| crystal | symmetry | method | ρλ product along the least favorable axis [×10⁻¹⁶ Ω m²] |
|---|---|---|---|
| InBi | P4/nmm | r²SCAN+rVV10 | 41.6 |